Relaxed structures from a DFT study of these cases:
- an N vacancy with added H near the interface of Si3N4 on Si(001)
- an N vacancy near the interface of Si3N4 on Si(001)

They can include metastable forms and reference structures, such as a clean host or a free molecule. Learned potentials proposed many of the starting structures, and made any amorphous part.

A periodic cell (H19N71Si163, charge -2), relaxed in HSE06:
253
Lattice="11.5491 0 0 0 11.5491 0 0.5542 0.4135 28.1478" pbc="T T T"
H 7.206 2.519 0
N 6.869 3.486 0.042
N 11.415 4.994 0.074
Si 6.599 8.887 0.052
H 0.047 5.984 0.18
N 6.61 10.571 0.192
N 4.042 3.923 0.437
N 4.175 0.186 0.588
Si 9.742 0.419 0.83
Si 9.948 4.51 0.972
Si 9.767 8.427 0.967
Si 2.484 3.469 1.13
Si 5.634 3.775 1.206
Si 2.565 11.514 1.252
Si 2.829 7.726 1.354
Si 5.656 11.369 1.433
Si 5.222 7.815 1.574
Si 9.981 2.344 2.232
Si 2.129 5.662 2.345
Si 9.789 6.352 2.37
Si 5.88 5.782 2.516
Si 9.644 10.168 2.489
Si 5.985 1.897 2.583
Si 2.171 9.641 2.599
Si 2.276 1.817 2.703
Si 5.711 9.654 2.963
Si 8.031 2.163 3.732
Si 0.19 6.049 3.71
Si 0.209 2.151 3.805
Si 7.875 6.046 3.767
Si 0.103 9.885 3.787
Si 3.96 5.772 3.894
Si 7.828 9.845 3.963
Si 4.142 1.938 4.069
Si 3.833 9.742 4.248
Si 0.175 4.116 5.128
Si 7.918 4.086 5.125
Si 0.155 0.231 5.215
Si 7.883 0.274 5.236
Si 0.157 7.926 5.151
Si 7.84 7.883 5.245
Si 4.03 3.938 5.316
Si 3.931 7.702 5.331
Si 3.987 0.136 5.514
Si 9.812 4.083 6.531
Si 9.792 0.197 6.621
Si 2.048 4.051 6.585
Si 6.003 4.056 6.57
Si 2.002 7.859 6.628
Si 5.912 7.854 6.605
Si 9.792 7.871 6.559
Si 1.996 0.223 6.716
Si 5.996 0.205 6.699
Si 9.782 2.18 7.929
Si 2.014 2.182 8.012
Si 5.947 2.176 7.989
Si 2.025 5.956 7.983
Si 5.935 5.957 7.975
Si 9.784 5.978 7.957
Si 2.039 9.782 7.992
Si 5.942 9.772 7.986
Si 9.777 9.777 7.964
Si 3.983 2.199 9.32
Si 7.873 2.197 9.325
Si 3.975 5.995 9.31
Si 7.85 5.989 9.329
Si 3.987 9.801 9.324
Si 11.651 2.197 9.364
Si 11.679 5.974 9.363
Si 7.851 9.761 9.355
Si 11.684 9.768 9.37
Si 3.978 0.22 10.604
Si 7.845 0.223 10.589
Si 11.672 0.214 10.619
Si 3.959 4.121 10.715
Si 7.822 4.116 10.731
Si 3.973 7.882 10.735
Si 11.669 4.109 10.766
Si 7.812 7.85 10.776
Si 11.699 7.854 10.79
Si 9.748 0.189 11.947
Si 2.049 0.269 11.95
Si 5.917 0.274 11.917
Si 2.058 4.122 12.123
Si 5.871 4.143 12.086
Si 9.735 4.13 12.102
Si 9.746 7.826 12.127
Si 2.092 7.872 12.187
Si 5.855 7.861 12.164
Si 9.73 2.115 13.267
Si 5.758 2.165 13.309
Si 9.735 9.832 13.325
Si 2.046 9.944 13.341
Si 5.92 9.937 13.292
Si 2.137 2.145 13.369
Si 9.728 5.967 13.625
Si 2.118 5.951 13.669
Si 5.802 5.954 13.661
Si 7.751 2.116 14.495
Si 11.669 2.1 14.566
Si 4.008 10.21 14.601
Si 7.825 9.825 14.68
Si 11.637 9.873 14.673
Si 3.965 2.546 14.812
Si 7.754 5.932 14.999
Si 11.699 5.968 14.993
Si 3.954 5.94 15.272
Si 7.754 0.269 15.899
Si 4.045 8.331 15.9
Si 11.543 0.262 15.998
Si 3.961 0.566 16.075
Si 7.707 3.793 16.097
Si 11.653 3.834 16.118
Si 7.771 8.012 16.212
Si 11.741 8.063 16.174
Si 1.928 0.323 17.308
Si 9.576 0.792 17.252
Si 9.68 3.239 17.272
Si 2.234 8.78 17.271
H 9.708 9.95 17.272
Si 5.95 0.327 17.396
Si 3.898 4.363 17.45
Si 9.763 8.449 17.404
Si 5.817 8.673 17.399
Si 1.728 3.339 17.783
Si 6.143 3.385 17.838
N 1.993 10.338 18.134
N 5.914 10.279 18.143
N 1.583 1.655 18.437
N 2.517 7.553 18.441
N 6.33 1.621 18.566
N 5.49 7.52 18.644
N 6.884 4.643 18.713
H 11.472 6.654 18.672
H 6.201 6.798 18.78
N 9.745 3.981 18.915
N 1.191 4.484 19.017
N 3.719 5.253 19
H 5.317 10.257 18.968
Si 4.016 6.916 19.236
Si 1.042 7.366 19.331
Si 9.227 11.614 19.515
Si 8.188 4.318 19.631
H 4.878 3.332 19.673
Si 10.114 8.688 19.728
Si 11.246 4.143 19.788
N 11.853 8.886 19.827
Si 1.64 10.064 19.821
Si 0.788 1.228 19.948
N 10.87 0.308 19.971
Si 7.138 1.212 20.134
Si 2.383 5.081 20.134
N 9.111 10.024 20.242
N 2.911 9.159 20.454
N 11.85 2.714 20.579
N 7.388 2.91 20.711
N 1.667 6.587 20.701
H 11.002 11.245 20.764
N 1.694 11.511 20.822
Si 5.655 3.46 20.911
H 6.293 8.82 20.894
N 9.398 7.717 21.029
H 3.605 9.744 20.977
N 8.427 5.122 21.147
N 4.196 6.932 21.064
N 10.976 4.95 21.33
H 6.476 5.565 21.439
Si 2.757 7.775 21.394
N 6.181 0.571 21.498
N 3.031 4.399 21.634
Si 8.472 9.16 21.62
Si 9.693 6.139 21.745
N 6.752 9.261 21.688
N 5.802 4.899 21.8
Si 11.19 3.311 21.997
Si 8.291 3.668 22.024
Si 4.287 5.583 22.117
N 3.289 1.625 22.245
Si 5.046 1.727 22.243
N 4.162 10.557 22.233
N 9.668 2.642 22.282
Si 5.811 10.584 22.337
Si 2.8 11.515 22.256
H 11.582 8.674 22.392
Si 2.538 3.1 22.693
H 11.063 11.472 22.87
N 11.356 7.929 23.034
N 2.461 8.153 22.983
N 0.848 2.958 23.131
N 9.032 9.494 23.28
N 9.364 6.393 23.481
N 8.048 3.815 23.731
N 4.23 5.916 23.842
N 2.102 10.909 23.809
N 5.467 1.861 23.938
Si 9.107 2.384 23.88
Si 1.213 7.457 23.854
Si 9.893 8.055 23.859
N 10.9 11.508 23.869
N 8.264 0.913 23.96
N 1.437 5.803 24.012
N 6.28 10.714 24.073
H 4.463 7.917 24.23
Si 2.765 9.328 24.185
Si 9.249 11.033 24.237
N 3.118 3.493 24.26
H 0.626 5.306 24.349
Si 8.432 5.322 24.507
Si 6.651 0.782 24.557
Si 2.863 5.165 24.683
N 4.34 8.801 24.714
Si 0.5 2.754 24.78
Si 0.826 11.544 24.796
N 7.063 6.267 24.892
N 10.335 2.565 24.98
Si 4.464 2.739 25.05
Si 5.498 5.618 24.959
N 1.48 8.469 25.24
Si 5.62 9.721 25.299
N 1.297 1.5 25.557
N 10.174 8.371 25.578
N 5.232 4.11 25.735
N 11.996 4.107 25.832
N 8.854 10.787 25.923
N 9.145 4.87 26.037
Si 10.365 3.728 26.203
Si 11.751 9.023 26.23
N 11.947 10.705 26.171
N 6.616 0.964 26.285
N 3.931 1.722 26.346
N 7.025 8.782 26.328
N 2.837 5.286 26.434
Si 6.78 7.02 26.45
Si 8.878 9.168 26.383
N 5.198 6.48 26.532
N 4.799 10.551 26.526
H 4.021 10.033 26.908
Si 5.047 0.607 27.017
Si 2.31 1.711 26.959
Si 4.457 5.021 27.024
Si 1.437 4.562 27.12
Si 8.039 11.881 27.1
H 10.345 3.212 27.577
Si 8.596 5.031 27.693
N 7.779 6.521 27.716
Si 12.029 11.044 27.844
N 9.067 1.298 27.941
N 2.055 3.183 27.94
N 11.653 9.217 28.023
N 2.052 11.882 28.02
H 8.382 7.255 28.078
H 3.011 8.327 28.072
N 8.881 8.921 28.086

A periodic cell (H18N72Si163), relaxed in r2SCAN:
253
Lattice="11.5491 0 0 0 11.5491 0 0.5542 0.4135 28.1478" pbc="T T T"
N 6.839 3.494 0.018
N 11.375 5.006 0.07
Si 6.587 8.902 0.064
H 0.054 5.983 0.216
N 6.597 10.587 0.186
N 4.013 3.919 0.46
N 4.162 0.191 0.598
Si 9.742 0.415 0.823
Si 9.908 4.52 0.963
Si 9.743 8.42 0.967
Si 2.452 3.461 1.147
Si 5.62 3.779 1.208
Si 2.806 7.729 1.337
Si 2.549 11.508 1.257
Si 5.649 11.381 1.44
Si 5.203 7.821 1.564
Si 9.969 2.35 2.218
Si 2.105 5.671 2.35
Si 9.756 6.355 2.372
Si 5.862 5.792 2.518
Si 9.632 10.167 2.485
Si 5.978 1.907 2.584
Si 2.154 9.637 2.598
Si 2.255 1.809 2.712
Si 5.7 9.658 2.961
Si 8.025 2.173 3.724
Si 0.166 6.063 3.712
Si 0.191 2.163 3.802
Si 7.854 6.057 3.775
Si 0.088 9.893 3.787
Si 3.941 5.786 3.903
Si 7.816 9.852 3.96
Si 4.129 1.948 4.066
Si 3.821 9.748 4.247
Si 0.164 4.125 5.127
Si 7.911 4.092 5.121
Si 0.144 0.243 5.21
Si 7.876 0.285 5.226
Si 0.142 7.941 5.159
Si 4.019 3.946 5.318
Si 3.916 7.717 5.348
Si 7.83 7.897 5.25
Si 3.979 0.146 5.51
Si 9.803 4.09 6.528
Si 9.783 0.213 6.612
Si 2.037 4.066 6.588
Si 5.997 4.064 6.566
Si 1.985 7.884 6.649
Si 5.907 7.871 6.614
Si 9.78 7.892 6.568
Si 1.988 0.242 6.712
Si 5.993 0.22 6.69
Si 9.779 2.188 7.929
Si 9.778 5.986 7.947
Si 2.008 2.197 8.016
Si 5.951 2.186 7.987
Si 2.012 5.969 7.991
Si 5.937 5.966 7.97
Si 2.027 9.821 8.014
Si 5.947 9.797 7.987
Si 9.77 9.809 7.966
Si 3.988 2.213 9.312
Si 7.876 2.204 9.33
Si 3.978 6.012 9.299
Si 7.854 5.998 9.323
Si 3.998 9.836 9.326
Si 11.644 2.208 9.371
Si 11.659 5.985 9.365
Si 7.853 9.798 9.363
Si 11.661 9.82 9.388
Si 3.996 0.253 10.619
Si 7.851 0.251 10.628
Si 11.642 0.258 10.679
Si 3.969 4.136 10.699
Si 7.839 4.124 10.729
Si 3.993 7.906 10.712
Si 7.839 7.872 10.749
Si 11.642 4.115 10.772
Si 11.685 7.885 10.764
Si 2.065 0.257 11.954
Si 5.925 0.313 11.965
Si 9.716 0.262 12.047
Si 2.057 4.139 12.082
Si 9.722 4.145 12.145
Si 5.888 4.178 12.068
Si 2.089 7.896 12.12
Si 5.896 7.899 12.119
Si 9.754 7.872 12.126
Si 2.054 2.161 13.323
Si 5.825 2.237 13.35
Si 2.05 9.917 13.336
Si 5.948 9.943 13.293
Si 9.639 2.193 13.425
Si 9.745 9.86 13.361
Si 2.113 5.986 13.577
Si 5.887 6.002 13.603
Si 9.768 6.014 13.618
Si 11.66 2.088 14.602
Si 4.024 10.056 14.589
Si 3.926 2.253 14.743
Si 11.665 9.837 14.69
Si 7.829 9.906 14.703
Si 7.657 2.278 14.777
Si 11.751 5.977 14.969
Si 7.816 6.06 15.007
Si 3.99 5.967 15.088
Si 7.711 0.306 16
Si 4.099 8.217 15.959
Si 11.567 11.771 16.004
Si 3.937 0.362 16.077
Si 11.831 3.853 16.094
Si 11.806 8.023 16.194
Si 7.819 8.107 16.234
Si 7.979 4.085 16.339
Si 3.941 3.841 16.512
Si 9.614 0.792 17.247
Si 9.927 3.214 17.212
Si 2.298 8.642 17.332
H 9.835 9.954 17.292
Si 1.934 11.774 17.328
Si 9.832 8.45 17.403
Si 5.863 8.607 17.463
Si 5.866 11.797 17.451
Si 1.86 3.299 17.755
N 7.244 4.093 17.993
Si 5.676 3.266 18.136
N 2.047 10.239 18.15
N 5.832 10.213 18.212
N 1.662 1.612 18.427
N 2.61 7.352 18.464
N 6.049 1.552 18.652
H 11.55 6.567 18.744
N 5.579 7.466 18.733
N 9.867 3.923 18.858
H 5.104 10.17 18.931
N 1.335 4.432 19.011
N 3.905 5.089 19.215
H 6.381 7.202 19.296
Si 8.245 4.167 19.423
Si 4.126 6.835 19.351
Si 1.119 7.289 19.403
N 4.922 4.077 19.482
Si 9.239 11.648 19.51
Si 10.151 8.694 19.71
Si 11.343 4.133 19.759
N 11.897 8.822 19.846
Si 0.835 1.212 19.948
Si 1.722 9.986 19.859
N 10.886 0.336 19.966
Si 7.044 1.215 20.135
Si 2.442 4.991 20.234
N 9.134 10.045 20.205
N 2.981 9.089 20.436
N 11.922 2.711 20.575
N 7.287 2.979 20.562
H 11.017 11.254 20.749
N 1.764 6.508 20.765
H 6.299 8.997 20.783
N 1.713 11.475 20.823
N 8.398 5.114 20.91
Si 5.554 3.608 21.002
N 9.374 7.729 20.969
N 4.296 6.938 21.173
N 10.964 4.941 21.282
H 3.833 9.856 21.27
Si 2.83 7.782 21.427
N 6.165 0.632 21.55
Si 9.649 6.135 21.639
Si 8.476 9.188 21.582
N 6.756 9.329 21.63
N 3.112 4.353 21.723
H 6.504 5.608 21.696
Si 8.27 3.695 21.896
Si 11.178 3.293 21.965
N 5.848 4.916 22.048
N 4.167 10.526 22.109
N 9.626 2.627 22.162
N 3.282 1.606 22.286
Si 5.026 1.783 22.261
Si 4.303 5.615 22.259
Si 5.833 10.615 22.346
Si 2.78 11.499 22.266
H 11.572 8.677 22.379
Si 2.523 3.077 22.762
H 11.077 11.415 22.846
N 11.329 7.922 23.008
N 2.442 8.146 22.999
N 0.82 2.95 23.128
N 9.012 9.503 23.242
N 9.287 6.394 23.379
N 8.042 3.843 23.608
Si 9.073 2.396 23.785
Si 1.176 7.434 23.833
Si 9.856 8.048 23.821
N 2.123 10.883 23.821
N 10.903 11.491 23.843
N 8.242 0.919 23.916
N 5.461 1.92 23.942
N 4.159 5.951 23.942
N 1.387 5.779 24.003
N 6.215 10.749 24.069
Si 2.718 9.277 24.249
Si 9.242 11.045 24.214
N 3.079 3.493 24.321
H 0.559 5.287 24.308
H 4.441 7.897 24.269
Si 8.379 5.335 24.446
Si 6.638 0.815 24.555
Si 2.796 5.168 24.74
N 4.323 8.805 24.709
Si 12.01 2.74 24.78
Si 0.82 11.528 24.794
N 10.291 2.579 24.9
N 7.019 6.285 24.874
Si 5.466 5.626 25.007
Si 4.445 2.757 25.091
N 1.443 8.426 25.245
Si 5.594 9.727 25.31
N 10.133 8.353 25.546
N 1.266 1.487 25.553
N 5.213 4.119 25.778
N 11.954 4.083 25.844
N 8.835 10.791 25.892
N 9.088 4.868 25.973
Si 10.302 3.722 26.152
Si 11.715 8.994 26.233
N 11.934 10.677 26.16
N 6.603 0.978 26.279
N 6.999 8.797 26.309
N 3.909 1.718 26.353
Si 6.761 7.037 26.45
Si 8.85 9.169 26.364
N 2.793 5.302 26.475
N 4.774 10.561 26.53
N 5.18 6.494 26.57
H 4.014 10.038 26.944
Si 5.032 0.614 27.029
Si 2.283 1.703 26.964
Si 1.389 4.552 27.14
Si 4.423 5.041 27.064
Si 8.03 11.887 27.09
H 10.227 3.192 27.512
Si 8.573 5.031 27.657
N 7.781 6.532 27.691
Si 12.019 11.025 27.839
N 9.074 1.293 27.92
N 2.019 3.17 27.947
N 11.632 9.192 28.019
N 2.042 11.863 28.012
H 7.725 2.938 28.126
H 8.384 7.257 28.071
H 2.985 8.336 28.055
N 8.866 8.938 28.07
